Task: estimate the DFT-r2SCAN result for Sc-substituted m-phase HfO₂ (P21/c) with a Sc cation fraction of 6.25% and a compensating O-vacancy fraction of 1.56% (clamped to the polar phase's (001) plane at -3% biaxial strain, in its own lowest orientation, one quasi-random Hf30Sc2O63 cell) (remark: not checked against measurements).
Answer: energy above the polar Pca2_1 film -51.0 meV per formula unit

Q: What does ωB97M-V//ωB97X-D3(BJ) give for the gas-phase ion-pair formation e⁻ + Zr(NH2)2(NMe2)2 → Zr(NH2)2(NMe2)⁺ + NMe2⁻ + e⁻ (remark: not checked against measurements)?
A: The minimum energy thermochemically required for the reaction at 0 K is 8.76 eV.